SrWO4 (P4/nbm); r2SCAN; shear modulus G 37 GPa; Young's modulus (Y) 94 GPa
AgAsS2 (R-3); r2SCAN; shear modulus G 14 GPa; Young's modulus (Y) 36 GPa
Y8Bi7Te9 (P-4m2); r2SCAN; shear modulus G 32 GPa; Young's modulus (Y) 81 GPa
ordered Rb0.25Li0.75O (C2/m); r2SCAN; shear modulus G 17 GPa; Young's modulus (Y) 42 GPa
Bi4AuMo2ReO16 (P1); r2SCAN; shear modulus G 22 GPa; Young's modulus (Y) 54 GPa
MgBeB6 (Imma); r²SCAN+rVV10; shear modulus G 97 GPa; Young's modulus (Y) 241 GPa
CeTh7O16 (R-3m); r2SCAN; shear modulus G 92 GPa; Young's modulus (Y) 238 GPa
Ca5Ni4V6O24 (I4122); r²SCAN+U+rVV10; shear modulus G 57 GPa; Young's modulus (Y) 146 GPa
SrCaTi2O6 (Pmc21); r2SCAN; shear modulus G 92 GPa; Young's modulus (Y) 230 GPa
Mo5Al22 (Fdd2); r2SCAN; shear modulus G 98 GPa; Young's modulus (Y) 236 GPa
Zn3Al2As4 (P-42m); r²SCAN+rVV10; shear modulus G 37 GPa; Young's modulus (Y) 95 GPa
lanthanum silver oxysulfide (LaAgOS) (P4/nmm); r²SCAN+rVV10; shear modulus G 41 GPa; Young's modulus (Y) 105 GPa